With PBE0-D3(BJ) on r2SCAN+rVV10 geometries, we obtain for the reaction Si-O + H2O → Si-OH + H-O of one molecule with one Si-O bond in amorphous Al2SiO5 (at one 1.61 Å bond picked for a low product, with the attacked Si bonded to 4 O, and the leaving O to 1 Si and 1 Al at an angle of 113° to the bond) (remark: a learned potential made the glass) a calculated Γ-point band gap of the cell before the molecule is introduced of 6.62 eV, a calculated supercell band gap at Γ with the unreacted molecule nearby of 6.63 eV and a calculated band gap Eg of the simulation cell (Γ point, product) of 6.67 eV.
With ωB97M-V/C-PCM//B3LYP-D4, we obtain for the aqueous cleavage of the Si-Si bond of SiF-Si at a corner of a ten-atom cage cut from silicon and capped with H, as on a (111) face (a cluster model of silicon) by water (associative mechanism in pure water, 3 extra explicit H2O, alternative to the lowest-energy path found) (remark: this method missed its lab check; rough, as a constrained structure stands in for a saddle) a maximum Gibbs energy rise from the reactants or any minimum to a later transition state at 25 °C of 126.9 kJ mol⁻¹.
Calculations on gaseous RuCl2(CO)2 (name: dicarbonyldichlororuthenium) with ωB97M-V without VV10//ωB97X-D3(BJ) yield a molecular dipole moment of 1.05 D.
Calculations on Hf incorporated on the Bi sublattice (Hf_Bi) in Aurivillius-phase SBT (Cmc21) (chemical potentials referenced to the elemental phases) with r2SCAN with HSE06 band edges (remark: not checked against measurements) yield a formation energy with the Fermi level at midgap of -6.27 eV and a stable charge state q at midgap EF of 1 e.
Calculations on a magnesium–oxygen divacancy (Vac_Mg–Vac_O) in rock-salt magnesia (charge +1, spin 1/2, about C4v symmetry, nucleus: Mg with 6 O at 2.06 to 2.15 Å, 2.15 Å from the atom with the most spin, mean of 4 alike) with HSE (remark: the isotropic part lacks core polarization) yield a principal value of A(²⁵Mg) with the lowest magnitude of 1.60 MHz, a principal value of A(²⁵Mg) with the second-largest magnitude of 2.29 MHz and a largest-magnitude ²⁵Mg A-tensor eigenvalue of 2.34 MHz.
Calculations on MoCl5 adsorbed on a full inhibitor layer of butanethiol (bound by BuSH → C4H9S* + ½ H2; 5.6 per nm²) on bare TiN(100) (1.78 nm² cell) with transition-state theory on r2SCAN+rVV10 (remark: not checked against measurements; the adsorbed precursor is ionized, so this holds only at about one per cell; the reference layer relaxed to a lower form; with estimated vibrations) yield an Arrhenius activation energy of molecular desorption at 400 °C of 0.87 eV, a log10(A_des / s⁻¹) for molecular desorption at 400 °C of 16.8, a lg(k_des/s⁻¹), molecular desorption, T = 250 °C of 8.4, a lg(k_des/s⁻¹), molecular desorption, T = 400 °C of 10.3 and a lg(k_des/s⁻¹), molecular desorption, T = 550 °C of 11.5.
With harmonic transition-state theory on optB88-vdW//rev-vdW-DF2, we obtain for the reaction AlH2(Cp)* → AlH(Cp)* + H* on Al-terminated θ-CuAl2(001) (remark: the same calculation in rev-vdW-DF2 missed its lab check on barriers; the saddle is mainly another motion than the bond's breaking) a decadic logarithm of the forward rate coefficient in s⁻¹ at 200 °C of 6.8, a decadic logarithm of the forward rate coefficient in s⁻¹ at 300 °C of 8.0, a decadic logarithm of the forward rate coefficient in s⁻¹ at 400 °C of 8.8, a log10 of the reverse rate constant in s⁻¹ at 300 °C, per site at unit coverages of 8.8 and a log₁₀ of the surface reaction probability per collision from the gas phase at 300 °C of 0.0.
Calculations on an isolated pair of neutral C and Rb atoms (lowest electronic state found, relative to the separate atoms) with scalar-relativistic CCSD(T) (remark: not checked against measurements) yield an interatomic potential at 0.9 Å of 73.01 eV, an interatomic potential at 1 Å of 45.44 eV, an interatomic potential at 1.1 Å of 28.51 eV, an interatomic potential at 1.2 Å of 18.18 eV, an interatomic potential at 1.3 Å of 11.85 eV and an interatomic potential at 1.4 Å of 7.889 eV.
With HSE06 on r2SCAN geometries, we obtain for a Ga atom (bonded to 5 O; to 4 O without the defect; 3.64 Å from the defect) at an O vacancy holding one H (charge +1; as H on metal; the missing O was bonded to 1 In, 2 Ga and 1 Zn; nearest metals Ga at 2.0 Å, Ga at 2.2 Å, Zn at 2.2 Å, In at 2.6 Å and Ga at 2.9 Å) in amorphous In-Ga-Zn oxide (In:Ga:Zn = 2:3:1) (remark: such values missed their lab check; a learned potential made the glass; includes a lasting rearrangement of the glass) a ⁷¹Ga quadrupole coupling C_Q (eQV_zz/h) of 18.4 MHz.
With ωB97X-D3(BJ), we obtain for gaseous MoF5Cl (name: chloropentafluoromolybdenum) a q_Hirshfeld(Mo) of 1.06 e, a per-atom F Hirshfeld charge of -0.19 e and a q_Hirshfeld(Cl) of -0.10 e.
Calculations on the reactant complex of the gas-phase abstraction RhCl(PF3)2 + H → Rh(PF3)2 + HCl (doublet) with ωB97X-D3(BJ) yield a d(Rh–Cl) for the bond broken by the reaction of 2.28 Å, a Mayer bond index of the Rh-Cl bond that the reaction cleaves of 0.91, a d(H–Cl) for the bond formed by the reaction of 3.80 Å and a H-Cl Mayer bond order (bond formed by the reaction) of 0.06.
With a collision-limit estimate on ωB97M-V//PBE0-D3(BJ), we obtain for the gas-phase reaction WCl(NMe2)5 → WCl(NMe2)4 + NMe2 (remark: not checked against measurements) a common logarithm of an upper bound on the high-pressure-limit rate constant in s⁻¹ at 200 °C of 2.7, a common logarithm of an upper bound on the high-pressure-limit rate constant in s⁻¹ at 300 °C of 5.9 and a common logarithm of an upper bound on the high-pressure-limit rate constant in s⁻¹ at 400 °C of 8.1.